First-principles data

Crystal & Space group & Theory & Remark & Formation energy [eV/atom] \\
\hline
IrTi2Si2 & C2/m & HSE06 & doubtful: it includes the strain energy of another functional's geometry & -0.93 \\